compound; system; method; remark; result
conversion of surface-bound cyclo[CH(O)CHCH₂CHCHCH] to cyclo[CCH(O)CHCHCHCH₂] by O adatoms, with OH* as co-product, on Rh(211); -; harmonic transition-state theory on rev-vdW-DF2; this method missed its lab check on barriers; "log10 of the forward reaction rate per site in s⁻¹ at unit coverages and 200 °C 3.2; log10 of the forward reaction rate per site in s⁻¹ at unit coverages and 300 °C 4.9; log10 of the forward reaction rate per site in s⁻¹ at unit coverages and 400 °C 6.2; log10 of the reverse rate coefficient in s⁻¹ per surface site at 300 °C, for unit coverages of the reacting species 1.0"
surface reaction NH₂NH_ads → NH₂N_ads + H_ads on single-crystal Mo(111); -; harmonic transition-state theory on r2SCAN+rVV10//rev-vdW-DF2; the same calculation in rev-vdW-DF2 missed its lab check on barriers; "200 °C forward rate constant, log10(k/s⁻¹) 3.0; 300 °C forward rate constant, log10(k/s⁻¹) 4.8; 400 °C forward rate constant, log10(k/s⁻¹) 6.1; log10 of the reverse rate coefficient in s⁻¹ per surface site at 300 °C, for unit coverages of the reacting species 0.6"
CH₃CH(ads) → CH₃(ads) + CH(ads) on Si-terminated t-MoSi₂(112); -; harmonic transition-state theory on r2SCAN+rVV10//rev-vdW-DF2; the same calculation in rev-vdW-DF2 missed its lab check on barriers; "200 °C forward rate constant, log10(k/s⁻¹) -6.3; 300 °C forward rate constant, log10(k/s⁻¹) -2.9; 400 °C forward rate constant, log10(k/s⁻¹) -0.5"
*SiF₂N(CH₃)₂ → *SiFN(CH₃)₂ + *F on C54-TiSi₂(111) (Si-terminated); -; harmonic transition-state theory on optB88-vdW//rev-vdW-DF2; the same calculation in rev-vdW-DF2 missed its lab check on barriers; "200 °C forward rate constant, log10(k/s⁻¹) 4.9; 300 °C forward rate constant, log10(k/s⁻¹) 6.5; 400 °C forward rate constant, log10(k/s⁻¹) 7.6; log10 of the reverse rate coefficient in s⁻¹ per surface site at 300 °C, for unit coverages of the reacting species 13.1"
the reaction Al(CH3)2Cl* + TiCl4* → Al(CH3)2Cl2* + TiCl3* on Al-terminated γ-TiAl(110); -; harmonic transition-state theory on optB88-vdW//rev-vdW-DF2; "the same calculation in rev-vdW-DF2 missed its lab check on barriers; only an estimate, as no saddle converged"; "log10 of the forward reaction rate per site in s⁻¹ at unit coverages and 200 °C 4.3; log10 of the forward reaction rate per site in s⁻¹ at unit coverages and 300 °C 5.9; log10 of the forward reaction rate per site in s⁻¹ at unit coverages and 400 °C 7.0; log10 of the reverse rate coefficient in s⁻¹ per surface site at 300 °C, for unit coverages of the reacting species 7.4"
the reaction NH2* → NH* + H* on Ru(0001) precovered with 9.8 NH per nm²; 1.02 nm² cell; harmonic transition-state theory on rev-vdW-DF2; "this method missed its lab check on clean surfaces' barriers; the layer rearranges into a higher form than its reference, and a lower one may exist; the barrier may be too high, as the path starts above the reactants' lowest state"; "200 °C forward rate constant, log10(k/s⁻¹) 2.8; 300 °C forward rate constant, log10(k/s⁻¹) 4.6; 400 °C forward rate constant, log10(k/s⁻¹) 5.9"
surface reaction AlH₃Cl_ads → AlH₂Cl_ads + H_ads on single-crystal Ir(111); -; harmonic transition-state theory on rev-vdW-DF2; "this method missed its lab check on barriers; a bond is so stretched that an adsorbate may be little more than its pieces; no saddle was found on the path"; "200 °C forward rate constant, log10(k/s⁻¹) 12.1; 300 °C forward rate constant, log10(k/s⁻¹) 12.4; 400 °C forward rate constant, log10(k/s⁻¹) 12.6; log10 of the reverse rate coefficient in s⁻¹ per surface site at 300 °C, for unit coverages of the reacting species 12.3"
the reaction H2O* + I* → HI* + OH* on Si-terminated IrSi(011) (axes b < a < c); -; harmonic transition-state theory on optB88-vdW//rev-vdW-DF2; "the same calculation in rev-vdW-DF2 missed its lab check on barriers; a lower minimum lies just before the saddle; probably too high; no saddle, and the path may rise further"; "log10 of the forward reaction rate per site in s⁻¹ at unit coverages and 200 °C 10.3; log10 of the forward reaction rate per site in s⁻¹ at unit coverages and 300 °C 10.9; log10 of the forward reaction rate per site in s⁻¹ at unit coverages and 400 °C 11.4"
loss of one I atom from adsorbed Al(CH₃)I₂ to the surface, forming Al(CH₃)I* and I*, on Al-terminated Al₃Ta(110); -; harmonic transition-state theory on optB88-vdW//rev-vdW-DF2; the same calculation in rev-vdW-DF2 missed its lab check on barriers; "200 °C forward rate constant, log10(k/s⁻¹) 9.5; 300 °C forward rate constant, log10(k/s⁻¹) 10.0; 400 °C forward rate constant, log10(k/s⁻¹) 10.4; log10 of the reverse rate coefficient in s⁻¹ per surface site at 300 °C, for unit coverages of the reacting species 11.7; common logarithm of the reaction probability per molecule striking the surface from the gas at 300 °C 0.0"
elementary step CH₃CH* → CH₃* + CH* over (Ni,Si)-terminated NiSi(010) indexed with b < a < c; -; harmonic transition-state theory on rev-vdW-DF2; "this method missed its lab check on barriers; the surface itself rearranges"; "200 °C forward rate constant, log10(k/s⁻¹) -4.4; 300 °C forward rate constant, log10(k/s⁻¹) -1.4; 400 °C forward rate constant, log10(k/s⁻¹) 0.8; log10 of the reverse rate coefficient in s⁻¹ per surface site at 300 °C, for unit coverages of the reacting species -3.2"
reaction Ta((CH3)3CN)(N(CH3)2)(NH2)* + H* → Ta((CH3)3CN)(NH2)* + HN(CH3)2* on N-terminated ε-TaN(10-11); -; harmonic transition-state theory on RPBE//rev-vdW-DF2; "the saddle is only one stage's, and another may be higher; a much lower path may exist; DFT didn't follow the whole path"; "log10 of the forward reaction rate per site in s⁻¹ at unit coverages and 200 °C -9.9; log10 of the forward reaction rate per site in s⁻¹ at unit coverages and 300 °C -6.0; log10 of the forward reaction rate per site in s⁻¹ at unit coverages and 400 °C -3.2; log10 of the reverse rate coefficient in s⁻¹ per surface site at 300 °C, for unit coverages of the reacting species -0.4"
loss of one H atom from adsorbed SiH₂I to the surface, forming SiHI* and H*, on Si-terminated Mo₃Si(110); -; harmonic transition-state theory on rev-vdW-DF2; this method missed its lab check on barriers; "200 °C forward rate constant, log10(k/s⁻¹) 10.7; 300 °C forward rate constant, log10(k/s⁻¹) 11.1; 400 °C forward rate constant, log10(k/s⁻¹) 11.4; log10 of the reverse rate coefficient in s⁻¹ per surface site at 300 °C, for unit coverages of the reacting species 11.2"
CF₃C(O)CC(CF₃)O* → CF₂C(O)CC(CF₃)O* + F* on the Al-terminated θ-CuAl₂(001) surface; -; harmonic transition-state theory on optB88-vdW//rev-vdW-DF2; the same calculation in rev-vdW-DF2 missed its lab check on barriers; "200 °C forward rate constant, log10(k/s⁻¹) 12.1; 300 °C forward rate constant, log10(k/s⁻¹) 12.1; 400 °C forward rate constant, log10(k/s⁻¹) 12.2; log10 of the reverse rate coefficient in s⁻¹ per surface site at 300 °C, for unit coverages of the reacting species -3.8"
Mo(NH₃)* decomposition to Mo(NH₂)* + H* over Mo/N-terminated β-Mo₂N(001); -; harmonic transition-state theory on rev-vdW-DF2; "this method missed its lab check on barriers; the barrier may be too low, as DFT didn't follow the whole path"; "200 °C forward rate constant, log10(k/s⁻¹) 5.3; 300 °C forward rate constant, log10(k/s⁻¹) 6.4; 400 °C forward rate constant, log10(k/s⁻¹) 7.3; log10 of the reverse rate coefficient in s⁻¹ per surface site at 300 °C, for unit coverages of the reacting species 1.8"
reaction Cu(hfac)* + O* → Cu* + CF3C(O)2CHC(CF3)O* on Cu(111); hfac: hexafluoroacetylacetonate; harmonic transition-state theory on optB88-vdW//rev-vdW-DF2; "the same calculation in rev-vdW-DF2 missed its lab check on barriers; the saddle is only one stage's, and another may be higher; DFT didn't follow the whole path"; "log10 of the forward reaction rate per site in s⁻¹ at unit coverages and 200 °C 5.8; log10 of the forward reaction rate per site in s⁻¹ at unit coverages and 300 °C 6.8; log10 of the forward reaction rate per site in s⁻¹ at unit coverages and 400 °C 7.5; log10 of the reverse rate coefficient in s⁻¹ per surface site at 300 °C, for unit coverages of the reacting species 12.0"
the reaction SiBrI3* → SiI3* + Br* on Si-terminated TaSi2(10-12); -; harmonic transition-state theory on r2SCAN+rVV10//rev-vdW-DF2; "the same calculation in rev-vdW-DF2 missed its lab check on barriers; further bonds break past the saddle"; "200 °C forward rate constant, log10(k/s⁻¹) 10.6; 300 °C forward rate constant, log10(k/s⁻¹) 11.0; 400 °C forward rate constant, log10(k/s⁻¹) 11.2; log10 of the reverse rate coefficient in s⁻¹ per surface site at 300 °C, for unit coverages of the reacting species -2.8; common logarithm of the reaction probability per molecule striking the surface from the gas at 300 °C -0.7"
elementary step *SiH₂N(C(CH₃)(NCH(CH₃)₂))(CH(CH₃)₂) → *SiHN(C(CH₃)(NCH(CH₃)₂))(CH(CH₃)₂) + *H on δ-Ni₂Si(100) (Ni-terminated, axes b < a < c); -; harmonic transition-state theory on r2SCAN+rVV10//rev-vdW-DF2; the same calculation in rev-vdW-DF2 missed its lab check on barriers; "200 °C forward rate constant, log10(k/s⁻¹) 10.2; 300 °C forward rate constant, log10(k/s⁻¹) 10.8; 400 °C forward rate constant, log10(k/s⁻¹) 11.1; log10 of the reverse rate coefficient in s⁻¹ per surface site at 300 °C, for unit coverages of the reacting species 10.1"
Rh(C₂H₄)(PF₃)₂* dissociation into Rh(PF₃)₂* and C₂H₄* on the Al/Rh-terminated RhAl(110) surface; -; harmonic transition-state theory on optB88-vdW//rev-vdW-DF2; "the same calculation in rev-vdW-DF2 missed its lab check on barriers; no saddle was found on the path"; "200 °C forward rate constant, log10(k/s⁻¹) 13.0; 300 °C forward rate constant, log10(k/s⁻¹) 13.1; 400 °C forward rate constant, log10(k/s⁻¹) 13.1; log10 of the reverse rate coefficient in s⁻¹ per surface site at 300 °C, for unit coverages of the reacting species 8.1"
C₂H₆* dissociation to 2 CH₃* on CsCl-type RuSi(110) with Ru/Si termination; -; harmonic transition-state theory on optB88-vdW//rev-vdW-DF2; the same calculation in rev-vdW-DF2 missed its lab check on barriers; "200 °C forward rate constant, log10(k/s⁻¹) -16.2; 300 °C forward rate constant, log10(k/s⁻¹) -11.5; 400 °C forward rate constant, log10(k/s⁻¹) -8.1; log10 of the reverse rate coefficient in s⁻¹ per surface site at 300 °C, for unit coverages of the reacting species -5.0; common logarithm of the reaction probability per molecule striking the surface from the gas at 300 °C -23.2"
dissociation of adsorbed CN into adsorbed C and N atoms on the Si/Ti-terminated Ti₅Si₃(0001) surface; -; harmonic transition-state theory on r2SCAN+rVV10//rev-vdW-DF2; "the same calculation in rev-vdW-DF2 missed its lab check on barriers; run without spin, with rev-vdW-DF2's change with spin added; the program warned about an electronic state"; "200 °C forward rate constant, log10(k/s⁻¹) -3.9; 300 °C forward rate constant, log10(k/s⁻¹) -1.0; 400 °C forward rate constant, log10(k/s⁻¹) 1.2"
HCO* → CH* + O* on Al/Co-terminated CoAl(110); -; harmonic transition-state theory on optB88-vdW//rev-vdW-DF2; the same calculation in rev-vdW-DF2 missed its lab check on barriers; "200 °C forward rate constant, log10(k/s⁻¹) 8.5; 300 °C forward rate constant, log10(k/s⁻¹) 9.3; 400 °C forward rate constant, log10(k/s⁻¹) 9.9; log10 of the reverse rate coefficient in s⁻¹ per surface site at 300 °C, for unit coverages of the reacting species 1.8"
formation of Al(N(CH₃)₂)2* and (Cp)* from Al(N(CH₃)₂)2(Cp)* on IrAl(110) terminated by both Al and Ir atoms; -; harmonic transition-state theory on optB88-vdW//rev-vdW-DF2; "the same calculation in rev-vdW-DF2 missed its lab check on barriers; the barrier may be too low, as DFT didn't follow the whole path"; "200 °C forward rate constant, log10(k/s⁻¹) 8.7; 300 °C forward rate constant, log10(k/s⁻¹) 9.6; 400 °C forward rate constant, log10(k/s⁻¹) 10.2; log10 of the reverse rate coefficient in s⁻¹ per surface site at 300 °C, for unit coverages of the reacting species 4.3; common logarithm of the reaction probability per molecule striking the surface from the gas at 300 °C 0.0"
the reaction CH3CH(CH3)NCCHN* → CH3C(CH3)NCCHN* + H* on Co/Si-terminated CoSi(100); -; harmonic transition-state theory on r2SCAN+rVV10//rev-vdW-DF2; "the same calculation in rev-vdW-DF2 missed its lab check on barriers; the slab's lower magnetic state isn't used"; "200 °C forward rate constant, log10(k/s⁻¹) 3.5; 300 °C forward rate constant, log10(k/s⁻¹) 5.1; 400 °C forward rate constant, log10(k/s⁻¹) 6.2; log10 of the reverse rate coefficient in s⁻¹ per surface site at 300 °C, for unit coverages of the reacting species 8.7"
SiCl₂OH(ads) → SiCl₂(ads) + OH(ads) on Si-terminated t-WSi₂(112); -; harmonic transition-state theory on r2SCAN+rVV10//rev-vdW-DF2; "the same calculation in rev-vdW-DF2 missed its lab check on barriers; no saddle, as the path falls straight to the products"; "200 °C forward rate constant, log10(k/s⁻¹) 12.4; 300 °C forward rate constant, log10(k/s⁻¹) 12.4; 400 °C forward rate constant, log10(k/s⁻¹) 12.5; log10 of the reverse rate coefficient in s⁻¹ per surface site at 300 °C, for unit coverages of the reacting species 10.2"